Formula	Symmetry	Theory	Remark	net magnetic moment μ [μB per atom]
bismuth copper gallium oxide (BiCu₈Ga₇O₁₆)	P1	r2SCAN meta-GGA	-	0.00
KCeGeSe₄	P2₁	r2SCAN meta-GGA	the magnetic order is undecided	0.14
titanium copper silicide (Ti₂CuSi₄)	Cmcm	DFT (PBEsol)	-	0.00
lanthanum vanadium oxide (LaVO₄)	I4₁/a	r2SCAN meta-GGA	-	0.00
cadmium manganese nitride (CdMn₃₁N₃₂)	I4/mmm	r2SCAN meta-GGA	-	0.07
L12 Mn3Sb	Pm-3m	r2SCAN meta-GGA	-	0.80
MgGa(HPO₄)(PO₄)·2H₂O	P2₁	r2SCAN+rVV10	-	0.00
barium nickel oxide (Ba₃NiO₄)	R3̄c	HSE06 hybrid DFT	the magnetic order is undecided	0.00
Ca2CrTaO6	P21/c	HSE06 hybrid DFT	-	0.00
Cu₁₅Mg₈Ge₈NbTe₃₂	I4̄	r2SCAN+rVV10	the magnetic order is undecided	0.02
Sn4P2S	R-3m	r2SCAN+rVV10	-	0.00
magnesium titanium nitride (Mg₄TiN₄)	Cmcm	r2SCAN meta-GGA	-	0.00
iridium niobium sulfide (IrNb₉S₂₀)	P1̄	r2SCAN+rVV10	the magnetic order is undecided	0.00
Tm4MgRu3	Im-3m	r2SCAN meta-GGA	4f moments left out	0.00
Sc8Ti9WB36	R-3m	DFT (PBEsol)	-	0.00
yttrium telluride (Y₂Te₃)	Fddd	r2SCAN meta-GGA	-	0.00